[PBEsol on r2SCAN+rVV10 geometries] W/o-Hf0.5Zr0.5O2/W stack in short circuit ((001)-oriented Pca2_1 film, (110)-oriented metal), 8 cation planes thick, ordered alloy, bcc W strained to fit the film, abrupt single-domain model, polarization counted from cubic fluorite, with W in place of all the outermost cations and 1 O added for each outermost cation at its top interface (remark: not checked against measurements): polarisation-induced change in mean electron barrier Δφn (both interfaces, up state minus down state) = -0.61 eV, excess energy of the P↑ state over the P↓ state = -0.31 J/m2
[RPBE on r2SCAN+rVV10 geometries] a shorted capacitor of polar (Pca21) Hf0.5Zr0.5O2 (001) between Mo(110) electrodes, 8 cation planes thick, ordered alloy, bcc Mo strained to fit the film, abrupt single-domain model, polarization counted from cubic fluorite, with 1/2 O added for each outermost cation at its top interface (remark: not checked against measurements): polarisation-induced change in mean electron barrier Δφn (both interfaces, up state minus down state) = 0.14 eV, excess energy of the P↑ state over the P↓ state = -0.12 J/m2
[r2SCAN+rVV10] short-circuited TiN(111)/Pca2_1-Hf0.5Zr0.5O2(001)/TiN(111) heterostructure with each electrode terminated by its Ti plane, 8 cation planes thick, ordered alloy, rock-salt TiN strained to fit the film, abrupt single-domain model, polarization counted from cubic fluorite, with 1/6 O removed for each outermost cation at its top interface (remark: not checked against measurements; a band edge is near the Fermi level in r2SCAN+rVV10, so carriers may spill into the film): polarisation-induced change in mean electron barrier Δφn (both interfaces, up state minus down state) = -0.09 eV
[LDA on r2SCAN+rVV10 geometries] Ru/o-Hf0.5Zr0.5O2/Ru stack in short circuit ((111)-oriented Pca2_1 film, (0001)-oriented metal), 6 cation planes thick, ordered alloy, hcp Ru strained to fit the film, abrupt single-domain model, polarization counted from cubic fluorite, with 1 O added for each outermost cation at its top interface (remark: not checked against measurements): polarisation-induced change in mean electron barrier Δφn (both interfaces, up state minus down state) = -0.07 eV, excess energy of the P↑ state over the P↓ state = -0.49 J/m2